Computed values

We ran RPBE//rev-vdW-DF2 on SiH$_{3}$ on NiSi(111) (Ni/Si termination) precovered by 1-dimethylamino-2-propoxide at 1.9 per nm² (1.54 nm² cell, dmap: 1-dimethylamino-2-propoxide) (remark: the same calculation in rev-vdW-DF2 missed its lab check on clean surfaces; the layer has a lower arrangement that the search missed; the clean surface's cell may differ in width) and found that its change in adsorption energy from the clean surface (positive if weaker) is 0.35 eV.